{"compound": "diamond (C)", "system": "substitutional fluorine, charge -2, spin 1/2, about Cs symmetry, nucleus: C with 3 C at 1.45 to 1.46 Å, 2.95 Å from the atom with the most spin, mean of 2 alike", "method": "DD-PBE0 on HSE06 geometries", "isotropic ¹³C hyperfine coupling a [MHz]": 25.5, "axial ¹³C hyperfine coupling b (A∥ = a + 2b) [MHz]": 12.0, "net spin on the atom (in its Voronoi cell) [electrons]": 0.097}